Calculated properties

When orthorhombic Mn3Fe5 (Cmm2, No. 35) is calculated with MACE-MPA-0 (machine-learned potential), the bulk modulus is 131 GPa.
When tetragonal K2TaNbO6 (P4mm, No. 99) is calculated with LDA, the theoretical smallest valence-to-conduction band gap at the same k-point is 2.289 eV.